First-principles data

compound	system	theory	remark	projectile kinetic energy E$_k$ [eV]
initially clean buckled-dimer Si(100)-p(2×2) with 13.5 F atoms added per nm²	one impact of a neutral 25 eV Xe atom, impinging normally, impact parameters 0.72 Å (F, 1.0 Å above the top) and 1.81 Å (Si, 0.2 Å below the top), slab 0 K, at the peak-force instant for the projectile	r2SCAN molecular dynamics	the total energy wasn't well conserved; one trajectory, not a mean	16.60